Simulation summary

HSE06 predicts that substitutional Cu in C (Fd-3m) (charge-neutral, N↑ − N↓ = 3) (remark: from a small supercell, whose images affect the defect strongly) has an isotropic on-site force constant of Cu of 31.5 eV/Å².

r²SCAN predicts that Cu in an interstitial position in InP (charge state +1) (remark: rough, as an atom is too loosely held to be harmonic) has a Cu self-force constant along the softest principal axis of 0.9 eV/Å², a middle eigenvalue of the on-site force-constant matrix of Cu of 3.6 eV/Å² and an on-site force constant of Cu along the stiffest direction of 3.6 eV/Å².